| crystal | symmetry | system | theory | formation energy [eV] |
|---|---|---|---|---|
| InGaSeTe | P3m1 | neutral In_Ga (site 3 of 3), 36-atom supercell, referenced to the pure elements | PET-MAD-S 1.6+D3(BJ) (machine-learned potential) | -0.25 |
| SiO2 | Im-3m | neutral O vacancy (site 1 of 2), 24-atom cell, Si-rich | BEEF-vdW | 1.69 |